{"formula": "trigonal ScCs2P2O6ClF2", "sg": "P-3m1, No. 164", "xc": "r²SCAN", "total magnetic moment per atom [Bohr magnetons per atom]": 0.0}
{"formula": "rhombohedral PbGeTe2", "sg": "R3m, No. 160", "case": "(10-17)-oriented surface", "xc": "r²SCAN+rVV10", "surface energy γ [J/m²]": 0.4}
{"formula": "rhombohedral AgYO2", "sg": "R-3m, No. 166", "case": "wavelength: 193", "xc": "HSE06 with independent particles, at long wavelengths", "static refractive index (HSE06, independent-particle approximation)": 2.01, "static-limit birefringence Δn(0) at the HSE06 independent-particle level": 0.063}
{"formula": "orthorhombic NiNaF5", "sg": "P2_12_12_1, No. 19", "xc": "r²SCAN", "calculated density [g cm⁻³]": 3.65, "energy relative to competing phases [meV/atom]": -15, "E_coh [eV atom⁻¹]": 3.56}